Simulation summary

C3H6CrN2O6 [P21/m], -2.25% biaxial strain in the (001) plane | PBEsol0 | calculated band gap: 3.6 eV
AlBN2 [P3m1] | HSEsol | calculated band gap: 3.3 eV
rhombohedral Pb<sub>4</sub>MgS<sub>2</sub>Se<sub>3</sub> [R-3m, no. 166] | AM05+U | calculated band gap: 0.3 eV
orthorhombic C<sub>3</sub>Si [Pmma, no. 51] | hybrid DFT (HSE06) | calculated band gap: 1.3 eV
monoclinic Mg<sub>2</sub>ZnHgSSe<sub>3</sub> [Pm, no. 6], P = 4 GPa | WC | calculated band gap: 1.0 eV
SrPdBr6 [R-3], +1% uniaxial strain along [1-100] | DD-r2SCANH | calculated band gap: 2.1 eV
trigonal BiAs<sub>2</sub>Te<sub>3</sub> [P-3m1, no. 164] | HSE06+D3(BJ) | calculated band gap: 0.0 eV
monoclinic InGa<sub>3</sub>Te<sub>2</sub>Se<sub>2</sub> [Cm, no. 8], uniaxial strain ∥ [010]: -3%, transverse dimensions constant | rev-vdW-DF2 (remark: doubtful: the gap is so narrow that the bands may be crossed or inverted) | calculated band gap: 0.1 eV